Simulation summary

crystal; symmetry; case; functional; result
Ga2PSb; R3m; -1.2% biaxial strain in the (0001) plane; MACE-MPA-0 (machine-learned potential); lowest optical phonon at the zone centre (negative if imaginary) 37.58 cm⁻¹
MgB2C2; #58; at 5 GPa; r2SCAN; "lowest optical phonon at the zone centre (negative if imaginary) 161.6 cm⁻¹; mean lattice thermal conductivity at 300 K 55.84 W/(m K); mean lattice thermal conductivity at 300 K with a single isotope of each element 63.80 W/(m K)"
ordered Sc0.6Ga0.2Al0.2N; #160; uniaxial strain ε = -3% along [0001]; PBEsol; "lowest optical phonon at the zone centre (negative if imaginary) 67.29 cm⁻¹; mean electronic relative permittivity 6.445; long-wavelength refractive index (mean over directions) 2.539; birefringence (extraordinary less ordinary index) -0.047"
SnGeSi; #164; shear strain of +5.4% between the [11-20] and [1-100] directions; PBEsol; lowest optical phonon at the zone centre (negative if imaginary) 38.29 cm⁻¹